Within PBEsol on HSE06 geometries, the calcium-copper pair ($\mathrm{Ca_{Al}}$–$\mathrm{Cu_{i}}$) in corundum (aluminum oxide) (charge -1, spin 1/2, about C3 symmetry, nucleus: O with 3 Al at 1.78 to 1.85 Å and 1 Ca at 2.47 Å, 1.78 Å from the atom with the most spin, mean of 3 alike) (remark: this charge is never the stable one) is found to have an isotropic hyperfine interaction with the oxygen-17 nucleus of -40.1 MHz, a uniaxial hyperfine constant b of the oxygen-17 nucleus (A∥ = a + 2b) of -2.50 MHz, a C$_Q$(¹⁷O) of 2.72 MHz and a net spin within the atom's Voronoi cell of 0.020 electrons.

Within DD-PBE0 on HSE06 geometries, the germanium-niobium pair ($\mathrm{Ge_{Zr}}$–$\mathrm{Nb_{Zr}}$) in monoclinic zirconium dioxide in P2$_1$/c (charge -2, spin 1/2, about C1 symmetry, nucleus: O with 1 Nb at 2.15 Å and 3 Zr at 2.17 to 2.28 Å, 2.15 Å from the atom with the most spin) is found to have an isotropic hyperfine interaction with the oxygen-17 nucleus of 1.48 MHz, a uniaxial hyperfine constant b of the oxygen-17 nucleus (A∥ = a + 2b) of -3.25 MHz, a C$_Q$(¹⁷O) of -1.05 MHz and a net spin within the atom's Voronoi cell of 0.028 electrons.